Computed values

[r²SCAN] CuAuSbTe in R-3m: DOS(E_F) (with SOC) = 0.47 per eV per atom